Calculated properties

| crystal | space group | case | functional | remark | isotropic part of the ⁴⁷Ti hyperfine tensor [MHz] | axial component of the ⁴⁷Ti hyperfine tensor, (A∥ − a_iso)/2 [MHz] | ⁴⁷Ti quadrupolar coupling constant [MHz] | η | atomic spin population (Voronoi partitioning) [electrons] | l = 0 projected spin population in the atom's PAW sphere [electrons] |
|---|---|---|---|---|---|---|---|---|---|---|
| anatase TiO2 | I41/amd, no. 141 | Zn_Ti, charge -1, spin 1/2, about C2v symmetry, nucleus: Ti with 6 O at 1.84 to 2.07 Å, 2.07 Å from the atom with the most spin, mean of 2 alike | HSE06 | this charge is never the stable one | 3.42 | -0.18 | 18.7 | 0.52 | -0.022 | -0.001 |